Computed values

gaseous HtBu-amd, name: N,N'-di-tert-butylacetamidine
functional: r2SCAN-D4//ωB97X-D3(BJ)
remark: this method's mean absolute error is over its lab check's limit
vertical ionization energy: 7.57 eV